DFT results

r²SCAN run on CuAl4MnSe8 (R3m) finished: crystallographic density Dx = 4.843 g/cm^3, avg. NN distance rNN = 2.441 Å, lattice parameter a = 7.469 Å, lattice parameter c = 18.27 Å, average Al-site bond length (first coordination sphere) = 2.540 Å
r²SCAN+rVV10 run on Mg2MnIBr5 (Cm), antiferromagnetic order between adjacent (110) planes finished: crystallographic density Dx = 4.144 g/cm^3, avg. NN distance rNN = 2.684 Å
r²SCAN run on PtNiAl2 (Pm-3m) finished: crystallographic density Dx = 9.765 g/cm^3, avg. NN distance rNN = 2.522 Å, lattice parameter a = 5.938 Å
HSE run on kesterite CdCu2GeSe4 (I-4) finished: crystallographic density Dx = 5.550 g/cm^3, avg. NN distance rNN = 2.438 Å, lattice parameter a = 5.722 Å, lattice parameter c = 11.48 Å, Cd-site bond length averaged over the 4 nearest neighbours = 2.639 Å [experimental value: CdCu2GeSe4 (stannite, I-42m): density 5.707 g/cm³ (300 K, X-ray)]
GGA-PBEsol run on PbCu3O4 (Pc) finished: crystallographic density Dx = 7.800 g/cm^3, avg. NN distance rNN = 1.957 Å, lattice parameter a = 5.423 Å, cell length b = 6.369 Å, lattice parameter c = 6.018 Å, angle between the a and c axes of the conventional cell = 108.9 °
r²SCAN run on LaHfAgN (Cmcm) finished: crystallographic density Dx = 9.498 g/cm^3, avg. NN distance rNN = 2.488 Å, lattice parameter a = 3.469 Å, lattice parameter c = 4.477 Å
GGA-PBEsol run on V2CoMg (F-43m) finished: crystallographic density Dx = 5.768 g/cm^3, avg. NN distance rNN = 2.587 Å, lattice parameter a = 5.974 Å, V-site bond length averaged over the 8 nearest neighbours = 2.587 Å
r²SCAN+D3(BJ) run on AsOFCl2 (P2_1/c) finished: crystallographic density Dx = 2.698 g/cm^3, avg. NN distance rNN = 1.831 Å, lattice parameter a = 9.531 Å, cell length b = 5.653 Å, lattice parameter c = 9.274 Å, angle between the a and c axes of the conventional cell = 117.0 °